Simulation summary

tetragonal YB₂C₂ (P4/mbm, #127), point defect Sc_Y, 1 of 8 replaced
functional: LDA+SOC
ΔE_sub: 0.54 eV

trigonal CaZrO₃ (P3m1, #156), point defect Lu_Zr, +2% biaxial strain in the (0001) plane (indexed on the ordered cell), 1 in 6
functional: PBE
remark: doubtful: it includes the strain energy of another functional's geometry
ΔE_sub: 2.17 eV

galena (PbS), point defect Sb_S, 1 of 16 replaced
functional: PET-OMat-S (machine-learned potential)
ΔE_sub: 1.99 eV

orthorhombic FeNiB₂ (Amm2, #38), point defect Al_Ni, 1 of 6 replaced
functional: PBE
ΔE_sub: 0.89 eV

orthorhombic GeSi₅ (Imm2, #44), point defect Mg_Si (next to 2 Ge and 2 Si), 1 of 25 replaced
functional: r2SCAN+rVV10
remark: doubtful: it includes the strain energy of another functional's geometry
ΔE_sub: 2.21 eV

TaNbCo6 (Fm-3m), Zr substituting for Ta, 1 in 4
functional: r2SCAN+rVV10
remark: doubtful: it includes the strain energy of another functional's geometry
ΔE_sub: 0.34 eV

monoclinic Mn₃PdTe₄ (C2/m, #12), point defect Ni_Mn (next to 2 Mn and 6 Te), 1 of 12 replaced
functional: PET-OMat-S (machine-learned potential)
ΔE_sub: -0.01 eV

rhombohedral ordered PbS₀.₂₅Se₀.₇₅ (R-3m, #166), point defect Bi_Se (site 1 of 2), 1 of 12 replaced
functional: PET-OMat-S (machine-learned potential)
ΔE_sub: 2.05 eV

AlBN2 (Pm), O substituting for N (4-fold site), 1 in 16
functional: PBE
remark: doubtful: it includes the strain energy of another functional's geometry
ΔE_sub: -0.75 eV

cubic LiMg₂Ga (Fm-3m, #225), point defect Al_Li, 1 of 8 replaced
functional: r2SCAN+rVV10
remark: doubtful: it includes the strain energy of another functional's geometry
ΔE_sub: 1.00 eV

triclinic InGa₂Al₃As₆ (P1, #1), point defect Si_As (site 4 of 6), 1 of 12 replaced
functional: PBE
ΔE_sub: 1.60 eV

orthorhombic ZrSSe (Imma, #74), point defect Te_Se, 1 of 8 replaced
functional: r2SCAN
ΔE_sub: 0.88 eV

monoclinic In₂Ga₃AlAs₆ (Pm, #6), point defect Ge_Ga (site 1 of 3), 1 of 6 replaced
functional: PBEsol
ΔE_sub: 1.07 eV

trigonal W₃MoSe₆Te₂ (P3m1, #156), point defect Cl_Te (site 2 of 2), 1 of 8 replaced
functional: r2SCAN+rVV10
remark: doubtful: it includes the strain energy of another functional's geometry
ΔE_sub: -0.22 eV

monoclinic HfTi₂N₃ (P2/m, #10), point defect C_N (site 4 of 4), 1 of 12 replaced
functional: r2SCAN+rVV10
ΔE_sub: 1.62 eV

cubic Fe₃Al (Fm-3m, #225), point defect In_Al, 1 of 8 replaced
functional: PBEsol
ΔE_sub: 1.71 eV